{"compound": "YRhIn2", "space_group": "Cmcm", "method": "CHGNet 0.3.0 (machine-learned potential)", "average volume per atom [A^3/atom]": 22.2}
{"compound": "K₃NaC₄N₄", "space_group": "Fmm2, no. 42", "method": "DFT (LDA)", "remark": "doubtful", "hole eff. mass (directional harmonic avg.) [m_e]": 3.572}